{"compound": "the reaction CH3CH2I* → CH2CH2I* + H* on Ru(0001) precovered with 1.9 (Cp) per nm²", "system": "1.59 nm² cell", "method": "harmonic transition-state theory on rev-vdW-DF2", "remark": "this method missed its lab check on clean surfaces' barriers; the saddle is mainly another motion than the bond's breaking; may be too fast, as any rise to the separated fragments isn't counted; a reactant or product has no intact minimum; further bonds break past the saddle", "log10 of the forward rate constant in s⁻¹ at 200 °C": 12.3, "log10 of the forward rate constant in s⁻¹ at 300 °C": 12.5, "log10 of the forward rate constant in s⁻¹ at 400 °C": 12.6}
{"compound": "formation of Ir(CH2CHCH2)(CO)2* and CO* from Ir(CH2CHCH2)(CO)3* on iridium (111) precovered with CH2CHCH2 at an areal density of 3.1 × 10¹⁴ cm⁻²", "system": "1.61 nm² cell", "method": "harmonic transition-state theory on rev-vdW-DF2", "remark": "this method missed its lab check on clean surfaces' barriers; a bond is so stretched that an adsorbate may be little more than its pieces; a ligand is bound by another atom than usual; may be too fast, as any rise to the separated fragments isn't counted", "log10 of the forward rate constant in s⁻¹ at 200 °C": 11.9, "log10 of the forward rate constant in s⁻¹ at 300 °C": 12.1, "log10 of the forward rate constant in s⁻¹ at 400 °C": 12.2}